DFT results

Within r2SCAN+rVV10, (NH4)2SnCl6 (space group Fm-3m, no. 225) is found to have a gap slope with pressure of -58.2 meV/GPa, a theoretical gap slope with log volume of 1.28 eV, a theoretical least direct gap slope with log volume of 1.28 eV and a hydrostatic bulk modulus of 21.9 GPa. In experiments on it, the bulk modulus is 13.6 GPa (single crystal, 292 K, from single-crystal elastic constants).

In5Ga4Sn (space group Cm, no. 8) was studied in r²SCAN, where its volume equals 23.9 Å³/atom.